Computed values

tetragonal NiZn; anisotropic Eliashberg theory in PBEsol; superconducting temperature by anisotropic Eliashberg theory: 0.0 K
Zr2Ge2SbTe [P4mm]; anisotropic Eliashberg theory in PBEsol; superconducting temperature by anisotropic Eliashberg theory: 0.0 K
Ti3TaIn2C2 [P3m1]; anisotropic Eliashberg theory in PBEsol; superconducting temperature by anisotropic Eliashberg theory: 0.1 K
NaB6 [Pm-3m]; anisotropic Eliashberg theory in PBEsol; superconducting temperature by anisotropic Eliashberg theory: 2.7 K
LaPd2H2 [P6/mmm]; anisotropic Eliashberg theory in PBEsol; superconducting temperature by anisotropic Eliashberg theory: 1.3 K
Sr2CuGa [R3m]; anisotropic Eliashberg theory in PBEsol; superconducting temperature by anisotropic Eliashberg theory: 0.2 K
La2Cu2I [P-6m2]; anisotropic Eliashberg theory in PBEsol; superconducting temperature by anisotropic Eliashberg theory: 0.9 K
RbAgF3 [I4/mcm]; anisotropic Eliashberg theory in PBEsol; superconducting temperature by anisotropic Eliashberg theory: 0.6 K
Rh3Sn [Pm-3m]; anisotropic Eliashberg theory in PBEsol; superconducting temperature by anisotropic Eliashberg theory: 2.4 K
SrSn2 [P63/mmc]; anisotropic Eliashberg theory in PBEsol; superconducting temperature by anisotropic Eliashberg theory: 0.6 K
BaPdSi [P213]; anisotropic Eliashberg theory in PBEsol; superconducting temperature by anisotropic Eliashberg theory: 0.0 K
ScSiS [P4/nmm]; anisotropic Eliashberg theory in PBEsol; superconducting temperature by anisotropic Eliashberg theory: 0.5 K
Ir4GaGe3 [Pm]; anisotropic Eliashberg theory in PBEsol; superconducting temperature by anisotropic Eliashberg theory: 1.7 K
LiLa2Rh [Fm-3m]; anisotropic Eliashberg theory in PBEsol; superconducting temperature by anisotropic Eliashberg theory: 6.5 K
PdGaSb [F-43m]; anisotropic Eliashberg theory in PBEsol; superconducting temperature by anisotropic Eliashberg theory: 1.1 K
C14 LuMg2; anisotropic Eliashberg theory in PBEsol; superconducting temperature by anisotropic Eliashberg theory: 0.1 K